* gaseous ZrBr⁻, anion of: zirconium monobromide: ωB97M-V//ωB97X-D3(BJ) 2S+1 (ground state) 3
* gaseous MoO(NMe2)⁺, cation of: (dimethylamido)oxomolybdenum: ωB97M-V//ωB97X-D3(BJ) 2S+1 (ground state) 3
* gaseous MoCp(OMe)2⁺, cation of: (cyclopentadienyl)dimethoxomolybdenum: ωB97M-V//ωB97X-D3(BJ) 2S+1 (ground state) 1
* gaseous Mo(PF3)⁻, anion of: (trifluorophosphine)molybdenum: ωB97M-V//ωB97X-D3(BJ) (remark: a ground state's spin is unsure; spin-contaminated) 2S+1 (ground state) 4
* gaseous TaCl3I⁻, anion of: trichloroiodotantalum: ωB97M-V//ωB97X-D3(BJ) 2S+1 (ground state) 3
* gaseous Hf(EtCp)⁺, cation of: (ethylcyclopentadienyl)hafnium: ωB97M-V//ωB97X-D3(BJ) (remark: a ground state's spin is unsure; spin-contaminated) 2S+1 (ground state) 1
* gaseous RuOF: ωB97M-V//PBE0-D3(BJ) (remark: a ground state's spin is unsure) 2S+1 of the ground state 2
* gaseous SiH2N(CH3)2: ωB97M-V//ωB97X-D3(BJ) multiplicity of the electronic ground state 2
* gaseous Cu(MeCp)2: ωB97M-V//PBE0-D3(BJ) ground-state 2S+1 2
* gaseous Hf(NH2)(NMe2)⁻, anion of: amido(dimethylamido)hafnium: ωB97M-V//ωB97X-D3(BJ) (remark: more diffuse functions might bind the anion more) 2S+1 (ground state) 2
* gaseous AuBr: ωB97M-V//PBE0-D3(BJ) ground-state 2S+1 1
* gaseous Co(NMe2), name: (dimethylamido)cobalt: ωB97M-V//ωB97X-D3(BJ) (remark: a ground state's spin is unsure; spin-contaminated) 2S+1 (ground state) 3
* gaseous BiPh, name: phenylbismuth: ωB97M-V//ωB97X-D3(BJ) 2S+1 (ground state) 3
* gaseous SiI(OMe), name: iodo(methoxo)silicon: ωB97M-V//ωB97X-D3(BJ) 2S+1 (ground state) 1
* gaseous Cu(hfac)2, hfac: hexafluoroacetylacetonate: ωB97M-V//PBE0-D3(BJ) 2S+1 of the ground state 2
* gaseous Ru(PMe3)⁺, cation of: (trimethylphosphine)ruthenium: ωB97M-V//ωB97X-D3(BJ) 2S+1 (ground state) 4